Computed values

Compound & Symmetry & Method & Cell volume per atom [A^3/atom] \\
\hline
S$_6$SeZn$_7$ & Imm2 & r2SCAN & 20.0 \\